At the HISS level, the neutral O vacancy (2-fold site) in InNaGe2O6 (space group C2/c, monoclinic) (periodic cell with 40 atoms) shows a computed widest gap near the Fermi level of 4.829 eV and a computed gap between filled and empty levels of 4.829 eV.